First-principles data

Within DFT (r2SCAN), Sr2Ir4AlGe3 [P-4m2] is found to have a L* of 76, a CIELAB a* of 5, a b* of -1 and a CIE 1976 a,b chroma of 5.
Sc2Ni2Pd [P4/mbm] was studied in DFT (r2SCAN), where its average Sc Bader charge equals 1.57 e, its average Ni Bader charge equals -1.04 e and its average Pd Bader charge equals -1.06 e.
Within DFT (r2SCAN), Ti2InN [R-3m] is found to have a wavelength at the reflectance minimum of 630 nm and a reflectivity at the dip wavelength of 51 %.
Within DFT (r2SCAN), Ca2Au3ZnSi4 [P-4m2] is found to have an electric field gradient (EFG) Vzz at calcium nuclei of 1.45 ×10²¹ V/m², an asymmetry parameter of the electric field gradient at Ca of 0.01, a magnitude of e²qQ/h at the Ca site of 1.43 MHz, a maximum calcium nuclear quadrupole resonance (NQR) frequency of 0.307 MHz, an electric field gradient (EFG) Vzz at zinc nuclei of -3.42 ×10²¹ V/m² and an asymmetry parameter of the electric field gradient at Zn of 0.00.
SrIrPdGa2 [I-4m2] was studied in DFT (r2SCAN), where its L* equals 81, its CIELAB a* equals -3, its b* equals 10 and its CIE 1976 a,b chroma equals 11.
Within DFT (r2SCAN), La2RhPd3Sn4 [P-4m2] is found to have a partial DOS of La 5d states at EF per eV and La atom of 0.82, a partial DOS of La 4f states at EF per eV and La atom of 0.088, a partial DOS of Rh 4d states at EF per eV and Rh atom of 1.06, a partial DOS of Pd 4d states at EF per eV and Pd atom of 0.26, a partial DOS of Sn 5s states at EF per eV and Sn atom of 0.047 and a partial DOS of Sn 5p states at EF per eV and Sn atom of 0.44.
ZnSc6S4 [Cmcm] was studied in DFT (r2SCAN), where its absorptive part of the interband relative permittivity at 0.5 eV equals 62, its absorptive part of the interband relative permittivity at 0.75 eV equals 40, its absorptive part of the interband relative permittivity at 1 eV equals 29, its absorptive part of the interband relative permittivity at 1.25 eV equals 22, its absorptive part of the interband relative permittivity at 1.5 eV equals 20 and its absorptive part of the interband relative permittivity at 2 eV equals 9.9.
Within DFT (r2SCAN), Mg5InSn2 [Immm] is found to have an atomic volume of 23.8 Å³ per atom.